Calculated properties

Compound & Space group & Case & Theory & Remark & Result \\
\hline
Si$_{5}$C & Cmc2$_{1}$, no. 36 & nitrogen-for-carbon substitution ($\mathrm{N_{C}}$), 1 out of 6 & DFT-HSE06 & - & near-Fermi-level density of states (DOS, window half-width ≈ 0.4 eV) 0.070 states/eV per atom \\
Hf3C2Sb & P63/mmc & neutral Hf interstitial, 36-atom cell & DFT-HSE06 & - & near-Fermi-level density of states (DOS, window half-width ≈ 0.4 eV) 0.282 states/eV per atom \\
δ′-dititanium nitride & - & - & v2-sregTM & - & near-Fermi-level density of states (DOS, window half-width ≈ 0.4 eV) 0.474 states/eV per atom \\
Au2Ag3 & I4/mmm & Li substituting for Ag (next to 8 Ag and 4 Au), 1 in 15 & DFT-r2SCAN & - & near-Fermi-level density of states (DOS, window half-width ≈ 0.4 eV) 0.238 states/eV per atom \\
V$_{11}$W$_{2}$ & R-3m, no. 166 & neutral vacant vanadium site ($\mathrm{Va_{V}}$) (6-fold site), 52-atom host supercell & DFT-r2SCAN & - & near-Fermi-level density of states (DOS, window half-width ≈ 0.4 eV) 0.956 states/eV per atom \\
MoTlO$_{4}$ & Cmmm, no. 65 & - & DFT-PBEsol & - & near-Fermi-level density of states (DOS, window half-width ≈ 0.4 eV) 0.262 states/eV per atom; spin polarisation of the electronic states near the Fermi level 30.67 %; largest local magnetic moment (spin contribution) 0.664 Bohr magnetons \\
LaSc$_{2}$Rh$_{9}$ & C2/m, no. 12 & - & rVV10 & - & near-Fermi-level density of states (DOS, window half-width ≈ 0.4 eV) 1.020 states/eV per atom \\
Au$_{8}$In$_{2}$SnPbSb$_{4}$ & Cmmm, no. 65 & - & BEEF-vdW & - & near-Fermi-level density of states (DOS, window half-width ≈ 0.4 eV) 0.440 states/eV per atom \\
TaNb$_{5}$C$_{3}$ & R3, no. 146 & - & TM & doubtful: the average over energy may be far from the value at the Fermi level itself, and can even change the other way & near-Fermi-level density of states (DOS, window half-width ≈ 0.4 eV) 0.437 states/eV per atom \\
Pt$_{6}$Al$_{5}$In$_{3}$Si & R3, no. 146 & - & DFT (LDA) & - & near-Fermi-level density of states (DOS, window half-width ≈ 0.4 eV) 0.201 states/eV per atom \\
Sc$_{5}$Si$_{3}$ & P6$_{3}$/mcm, no. 193 & indium-for-scandium substitution ($\mathrm{In_{Sc}}$) (8-fold site), 1 out of 30 & rVV10 & - & near-Fermi-level density of states (DOS, window half-width ≈ 0.4 eV) 0.695 states/eV per atom \\
Sc$_{2}$Ge$_{2}$Te$_{5}$ & R3m, no. 160 & neutral vacant germanium site ($\mathrm{Va_{Ge}}$) (site 2 of 2), 36-atom host supercell & r²SCAN+SOC & - & near-Fermi-level density of states (DOS, window half-width ≈ 0.4 eV) 0.228 states/eV per atom \\